Computed values

Compound & Space group & Method & Remark & ΔE relative to P42/mnm [meV atom⁻¹] \\
\hline
CrBr2 & P-3m1 & LDA (VWN) & doubtful: it includes the strain energy of another functional's geometry & 26.96 \\
zinc(II) oxide (ZnO) & P6$_{3}$/mmc, hexagonal & PBEsol+D3(BJ) & - & 261.6 \\